Computed values

initially bare Ag(111), after adsorbing 1.2 N per nm², 0.86 nm² cell by r²SCAN+rVV10 (remark: from a provisional projection) → initial-state average ICOHP of the back bonds to Ag left unbroken, for surface Ag that gains 1 added N neighbors -0.62 eV, average back-bond ICOHP to Ag after surface modification (unbroken bonds, surface Ag with 1 added N) -0.53 eV